r²SCAN gives ε-CoSi a lowest zone-centre optic mode frequency (negative when imaginary) of 204.8 cm⁻¹.

PBEsol predicts that Pb6MgSe7 [No. 139] (constrained to the Pb6CdSe7 lattice) has a lowest zone-centre optic mode frequency (negative when imaginary) of -84.65 cm⁻¹.

optPBE-vdW gives BaZn2Al2 [No. 123] a lowest zone-centre optic mode frequency (negative when imaginary) of 105.3 cm⁻¹.

PBEsol predicts that Bi2O3 [No. 167] has a lowest zone-centre optic mode frequency (negative when imaginary) of 78.59 cm⁻¹.

LDA gives MoIr2Al [P4/mmm] a lowest zone-centre optic mode frequency (negative when imaginary) of 115.9 cm⁻¹.

PET-OMAD-S (machine-learned potential) gives BaMgAu2V2O8 [No. 147] (constrained to the BaMgAg2V2O8 lattice) a lowest zone-centre optic mode frequency (negative when imaginary) of -45.15 cm⁻¹.

r²SCAN predicts that In3AlPAs3 [No. 160] (ε_[1-100] = -3%, uniaxial) has a lowest zone-centre optic mode frequency (negative when imaginary) of 37.39 cm⁻¹.

vdW-DF-C09 predicts that GeSe [No. 63] (constrained to the GeTe lattice) (remark: doubtful: it relaxed to a cell whose proportions differ from the given one's by over 8%) has a lowest zone-centre optic mode frequency (negative when imaginary) of 24.60 cm⁻¹.

MACE-MPA-0 (machine-learned potential) gives YAuSSe [Cmm2] a lowest zone-centre optic mode frequency (negative when imaginary) of 32.59 cm⁻¹.

LDA predicts that famatinite-type Cu3AsSe4 (ε_[001] = +1.6%, uniaxial) has a lowest zone-centre optic mode frequency (negative when imaginary) of 66.82 cm⁻¹.

HSEsol predicts that RhAg5 [No. 123] has a lowest zone-centre optic mode frequency (negative when imaginary) of 54.53 cm⁻¹.

LDA predicts that Na2AgInSe2 [P-6m2] has a lowest zone-centre optic mode frequency (negative when imaginary) of -51.75 cm⁻¹.

PET-OMAD-S (machine-learned potential) predicts that Pt3Ir3GeSi2 [No. 189] has a lowest zone-centre optic mode frequency (negative when imaginary) of -71.84 cm⁻¹.

r²SCAN predicts that C54 TiGe2 [Fddd] (+2% biaxial strain in the (100) plane, other dimensions held) has a lowest zone-centre optic mode frequency (negative when imaginary) of 92.56 cm⁻¹.

r²SCAN predicts that Bi2SiO5 [No. 36] ((100) plane strained biaxially by -0.5%) has a lowest zone-centre optic mode frequency (negative when imaginary) of 54.88 cm⁻¹, a mean clamped-ion dielectric constant of 4.563 and a direction-averaged n(0) of 2.136.

HSE06 gives InAl3AsSb3 [No. 8] (2 GPa) a lowest zone-centre optic mode frequency (negative when imaginary) of 40.29 cm⁻¹.

HSE06 predicts that MgZn2S3 [No. 156] has a lowest zone-centre optic mode frequency (negative when imaginary) of 40.50 cm⁻¹.

PBEsol predicts that Ni2AuGa [No. 123] ((001) plane strained biaxially by -1.2%) has a lowest zone-centre optic mode frequency (negative when imaginary) of 99.11 cm⁻¹.

HISS+SOC predicts that LaAu2Zn2 [No. 139] has a lowest zone-centre optic mode frequency (negative when imaginary) of 61.09 cm⁻¹.

HSE06 predicts that B1 YN (ε_[001] = -3%, uniaxial) has a lowest zone-centre optic mode frequency (negative when imaginary) of 147.1 cm⁻¹.

SevenNet-0 (machine-learned potential) predicts that Zn5Se4Te [R3m] has a lowest zone-centre optic mode frequency (negative when imaginary) of 30.22 cm⁻¹.

r²SCAN gives RaHfO3 [No. 221] a lowest zone-centre optic mode frequency (negative when imaginary) of 112.9 cm⁻¹, a mean clamped-ion dielectric constant of 4.402, a direction-averaged n(0) of 2.098 and a birefringence n_∥ − n_⊥ relative to the optic axis of 0.000.

HSE06 predicts that YRhIn2 [No. 63] ((100) plane strained biaxially by +1.6%) has a lowest zone-centre optic mode frequency (negative when imaginary) of 82.01 cm⁻¹.

rVV10 gives V2HfWS8 [No. 25] a lowest zone-centre optic mode frequency (negative when imaginary) of 21.71 cm⁻¹.